Calculated properties

W, dilute Rh dopant | DFT (r2SCAN) (remark: it replaces W) | impurity solution energy relative to its pure element: 1.08 eV | heat of solution ΔH_sol at the solubility limit: 1.48 eV | solute misfit volume: -1.5 Å³ per solute atom | strongest solute–vacancy binding energy among neighboring sites: 0.67 eV
Ag2Al7Y3 (R-3m), dilute Nb dopant | DFT (r2SCAN) (remark: it replaces Y; with a chemical potential of -1.92 eV for the replaced atom) | impurity solution energy relative to its pure element: -0.71 eV
Mo2C (Pbcn), dilute B solute on C's site | DFT (r2SCAN) (remark: with a chemical potential of -0.4 eV for the replaced atom) | impurity solution energy relative to its pure element: -0.53 eV
Y2RhSi2 (C2/m), dilute P solute | DFT (r2SCAN) (remark: it replaces Si; with a chemical potential of -1.41 eV for the replaced atom) | impurity solution energy relative to its pure element: -2.38 eV
TaW3 (Fm-3m), dilute Zr dopant | DFT (r2SCAN) (remark: it replaces Ta; with a chemical potential of -0.29 eV for the replaced atom) | impurity solution energy relative to its pure element: 0.56 eV
MgAg2In (Fm-3m), dilute Si solute | DFT (r2SCAN) (remark: it replaces In; with a chemical potential of -0.15 eV for the replaced atom) | impurity solution energy relative to its pure element: 0.86 eV
hexagonal WC (P-6m2), dilute P solute | DFT (r2SCAN) (remark: it replaces C; with a chemical potential of -0.35 eV for the replaced atom) | impurity solution energy relative to its pure element: 0.64 eV
DyFeC2 (Amm2), dilute Cu solute | DFT (r2SCAN) (remark: it replaces Fe; with a chemical potential of 0.0 eV for the replaced atom) | impurity solution energy relative to its pure element: 0.50 eV
Pt (Fm-3m), dilute Al solute | DFT (r2SCAN) (remark: it replaces Pt) | impurity solution energy relative to its pure element: -2.98 eV | heat of solution ΔH_sol at the solubility limit: 0.08 eV | solute misfit volume: -2.0 Å³ per solute atom | strongest solute–vacancy binding energy among neighboring sites: -0.02 eV
theta-CuAl2 (I4/mcm), dilute Ru solute | DFT (r2SCAN) (remark: it replaces Cu; with a chemical potential of -0.48 eV for the replaced atom) | impurity solution energy relative to its pure element: -1.26 eV
oP10-B4Cr, dilute Te dopant | DFT (r2SCAN) (remark: it replaces B; with a chemical potential of -0.15 eV for the replaced atom) | impurity solution energy relative to its pure element: 7.51 eV
La4Rh3 (I-43d), dilute Mn dopant | DFT (r2SCAN) (remark: it replaces La; with a chemical potential of -0.28 eV for the replaced atom) | impurity solution energy relative to its pure element: 0.96 eV
NiAs-type BiPt, dilute Cu dopant | DFT (r2SCAN) (remark: it replaces Pt; with a chemical potential of -0.28 eV for the replaced atom) | impurity solution energy relative to its pure element: 0.46 eV
BiO7Ti8 (Cmmm), dilute Co dopant | DFT (r2SCAN) (remark: it replaces Bi; with a chemical potential of -0.05 eV for the replaced atom) | impurity solution energy relative to its pure element: -0.50 eV
TaN (P-62m), dilute O solute on N's site | DFT (r2SCAN) (remark: with a chemical potential of -2.33 eV for the replaced atom) | impurity solution energy relative to its pure element: -2.97 eV
CrB-type GeY, dilute point defect B_Ge | DFT (r2SCAN) (remark: with a chemical potential of -0.73 eV for the replaced atom) | impurity solution energy relative to its pure element: 1.04 eV
Al3Co3Ga (R-3m), dilute Cu dopant | DFT (r2SCAN) (remark: it replaces Co; with a chemical potential of -0.84 eV for the replaced atom) | impurity solution energy relative to its pure element: -0.21 eV
coloradoite (HgTe), dilute Ge dopant | r²SCAN+rVV10 (remark: it replaces Hg; with a chemical potential of -0.32 eV for the replaced atom) | impurity solution energy relative to its pure element: 0.82 eV
PtTe2 (P-3m1), dilute Al dopant | r²SCAN+rVV10 (remark: it replaces Pt; with a chemical potential of -1.28 eV for the replaced atom) | impurity solution energy relative to its pure element: -1.33 eV
Mn3Sn2 (Pnma), dilute Cu solute | DFT (r2SCAN) (remark: it replaces Mn; with a chemical potential of -0.1 eV for the replaced atom) | impurity solution energy relative to its pure element: 0.03 eV
CoGa3 (P42/mnm), dilute Sn dopant | DFT (r2SCAN) (remark: it replaces Ga; with a chemical potential of -0.14 eV for the replaced atom) | impurity solution energy relative to its pure element: 0.60 eV
Ni3Sn4 (C2/m), dilute Ba solute | DFT (r2SCAN) (remark: it replaces Sn; with a chemical potential of 0.0 eV for the replaced atom) | impurity solution energy relative to its pure element: 0.82 eV
AlCV2 MAX phase (P63/mmc), dilute Rh dopant | DFT (r2SCAN) (remark: it replaces Al; with a chemical potential of -0.67 eV for the replaced atom) | impurity solution energy relative to its pure element: -0.50 eV
CoRu (Pmma), dilute Al dopant | DFT (r2SCAN) (remark: it replaces Ru; with a chemical potential of 0.0 eV for the replaced atom) | impurity solution energy relative to its pure element: -1.10 eV
alpha-WB (I41/amd), dilute Cu solute | DFT (r2SCAN) (remark: it replaces W; with a chemical potential of -0.41 eV for the replaced atom) | impurity solution energy relative to its pure element: 1.22 eV
Cd3Er (Cmcm), dilute Cu dopant | DFT (r2SCAN) (remark: it replaces Cd; with a chemical potential of -0.17 eV for the replaced atom) | impurity solution energy relative to its pure element: 0.40 eV
YB12 (Fm-3m), dilute Al solute | DFT (r2SCAN) (remark: it replaces Y; with a chemical potential of -3.45 eV for the replaced atom) | impurity solution energy relative to its pure element: 2.36 eV
BLaNNi (P4/nmm), dilute Ti dopant | DFT (r2SCAN) (remark: it replaces Ni; with a chemical potential of -0.26 eV for the replaced atom) | impurity solution energy relative to its pure element: 0.33 eV
Al2CMo3 (P4132), dilute Si dopant | DFT (r2SCAN) (remark: it replaces Al; with a chemical potential of -0.44 eV for the replaced atom) | impurity solution energy relative to its pure element: -0.22 eV
antiperovskite InNTi3, dilute Al dopant | DFT (r2SCAN) (remark: it replaces In; with a chemical potential of -0.47 eV for the replaced atom) | impurity solution energy relative to its pure element: -0.72 eV
MoP (P-6m2), dilute Ca solute | DFT (r2SCAN) (remark: it replaces Mo; with a chemical potential of -1.16 eV for the replaced atom) | impurity solution energy relative to its pure element: 0.46 eV
tetragonal Si3W5, dilute point defect B_Si | DFT (r2SCAN) (remark: with a chemical potential of -0.47 eV for the replaced atom) | impurity solution energy relative to its pure element: -0.22 eV